Simulation summary

compound; symmetry; method; result
orthorhombic TaMnB₃; Cmcm, #63; r²SCAN; "DOS(E_F) (with SOC) 0.27 per eV per atom; cohesive energy with SOC 6.49 eV/atom"
orthorhombic BaAg₂AsTe₄; I222, #23; r²SCAN+rVV10; DOS(E_F) (with SOC) 0.43 per eV per atom
Hf3Mn2Ir; P4/mmm; r²SCAN; "DOS(E_F) (with SOC) 0.59 per eV per atom; cohesive energy with SOC 5.54 eV/atom"
tetragonal LaYIr₂P₂O₂; P4mm, #99; r²SCAN; "DOS(E_F) (with SOC) 0.26 per eV per atom; cohesive energy with SOC 6.30 eV/atom"
La2Pd3AuAl4; P-4m2; r²SCAN; DOS(E_F) (with SOC) 0.70 per eV per atom
Th4OsRhTe2; P2/m; r²SCAN+rVV10; DOS(E_F) (with SOC) 0.55 per eV per atom
monoclinic Hg₂CrTa₂Se₆; C2/m, #12; r²SCAN+rVV10; DOS(E_F) (with SOC) 0.23 per eV per atom
NiCo2PdTe6; R3; r²SCAN; DOS(E_F) (with SOC) 0.50 per eV per atom
HgPtBr5; C2/c; r²SCAN+rVV10; DOS(E_F) (with SOC) 0.06 per eV per atom
tetragonal MgGa₂Te₄; I422, #97; r²SCAN+rVV10; DOS(E_F) (with SOC) 0.017 per eV per atom
Sr2MgIr2Ga; Ibam; r²SCAN; DOS(E_F) (with SOC) 0.28 per eV per atom
tetragonal ScRu₂Sn; P4/mmm, #123; r²SCAN; DOS(E_F) (with SOC) 0.48 per eV per atom